r2SCANh run on Ga15In16Si2P31 (Pm) finished: calculated bandgap = 0.65 eV
HSE06 hybrid DFT run on AcSe2 (P2_1/c) finished: calculated bandgap = 1.15 eV